HSEsol run on CaRuO3 [Pnma], (001) surface, 7.9 Å film finished: density of states within about 0.2 eV of the Fermi energy = 0.107 states/eV per atom, spin polarization around the Fermi energy = -100 %